Formula & Space group & Case & Theory & Result \\
\hline
In₇P₂As₂Sb₃ & I4̄m2 & - & PBEsol & bulk modulus K 52 GPa \\
In₄As₂NP & Cm & uniaxial [001] strain of +1% & r2SCAN & longest As bond length in the first coordination shell 2.704 angstrom; average transverse strain -0.292 % \\